Simulation summary

With SevenNet-0+D3(BJ) (machine-learned potential), we obtain for triclinic Li<sub>4</sub>Si<sub>3</sub>GeO<sub>10</sub> (P1, #1) a formation energy from the elements of -2.52 eV/atom.
Calculations on L11 PtAg (R-3m, #166) with SevenNet-0 (machine-learned potential) yield a formation energy from the elements of -0.03 eV/atom.